Simulation summary

Calculations on a 3 ML film of WSe2 with layer sequence (AbA)(BcB)(CaC) (stacking read from the bottom up, capitals denote anions, electrostatically doped in a symmetric double-gate geometry, carrier temperature 300 K, ions clamped) with DFT (LDA) (remark: not checked against measurements) yield a share of the conduction electrons in layer 1 from the bottom at n2D = 1×10¹³ cm⁻² of 0.39, a share of the conduction electrons in layer 2 from the bottom at n2D = 1×10¹³ cm⁻² of 0.43, a share of the conduction electrons in layer 3 from the bottom at n2D = 1×10¹³ cm⁻² of 0.18, a share of the conduction electrons in layer 1 from the bottom at n2D = 3×10¹³ cm⁻² of 0.38, a share of the conduction electrons in layer 2 from the bottom at n2D = 3×10¹³ cm⁻² of 0.40 and a share of the conduction electrons in layer 3 from the bottom at n2D = 3×10¹³ cm⁻² of 0.21.